Simulation summary

Compound	Space group	System	Method	Result
hexagonal Sr$_{3}$NiAl$_{3}$Ge$_{2}$	P$\bar{6}$2m, No. 189	point defect $\mathrm{Sn_{Al}}$, x_Sn = 5.56%	DFT (LDA)	N(E) within ~0.4 eV of E$_{F}$ 0.443 states/eV per atom
6R-tantalum(IV) sulfide	-	point defect $\mathrm{Pd_{Ta}}$ (site 1 of 2), 1 out of 8	r2SCAN+D3(BJ)	substitution energy E$_{sub}$ 3.22 eV
cubic Ta$_{2}$MnFe	Fm$\bar{3}$m, No. 225	-	PET-OMat-S (machine-learned potential)	lowest zone-center optical phonon frequency (negative if imaginary) 161.4 cm⁻¹
hexagonal HfWRuC	P$\bar{6}$m2, No. 187	-	PBEsol+DMFT	maximum PM-phase persistent d-shell moment 0.117 Bohr magnetons; max. d-shell μ$_{inst}$ 1.575 Bohr magnetons
orthorhombic YSc$_{2}$RhAl$_{3}$Si$_{2}$	Amm2, No. 38	-	HLE17	N(E) within ~0.4 eV of E$_{F}$ 0.378 states/eV per atom
hexagonal Ti$_{3}$C$_{2}$Si	P6$_{3}$/mmc, No. 194	point defect $\mathrm{Pb_{Si}}$, 1 out of 8	DFT-r2SCAN	a 3.084 angstrom; unit-cell parameter c 17.84 angstrom; doped-site bond distance d$_{avg}$, averaged over the 6 nearest neighbours 2.821 angstrom; relative change in volume per atom 1.754 %
tetragonal Zr$_{4}$AuIn$_{3}$	P4/mmm, No. 123	point defect $\mathrm{V_{In}}$[0] (site 1 of 2), 32-atom host supercell, chemical potentials taken from the elemental phases	DFT-r2SCAN	E$_{f}$ 2.65 eV
orthorhombic Y$_{7}$Pt$_{2}$Se$_{2}$(010) surface	Imm2, No. 44	15.1 Å slab	DFT-r2SCAN	N(E) within ~0.2 eV of E$_{F}$ 0.913 states/eV per atom
Sc3Ge2	R-3	Ta substituting for Sc (13-fold site), 1 in 18	DFT-r2SCAN	N(E) within ~0.4 eV of E$_{F}$ 0.639 states/eV per atom
monoclinic ordered MoReS$_{2.5}$Te$_{1.5}$	Pm, No. 6	-	DFT (LDA)	N(E) within ~0.4 eV of E$_{F}$ 0.422 states/eV per atom
monoclinic ordered Sc$_{0.5}$Al$_{0.5}$N	C2/m, No. 12	point defect $\mathrm{Si_{Al}}$ (site 3 of 3), 1 out of 8	DFT-HSE06	computed largest spacing between adjacent energy levels near the Fermi level 1.789 eV; computed HOMO-LUMO energy gap ΔE$_{HL}$ 0.000 eV
K2MgH4	I4/mmm	(001) surface, 13.4 Å film	PBEsol+D3(BJ)	computed E$_{gap}$ 2.89 eV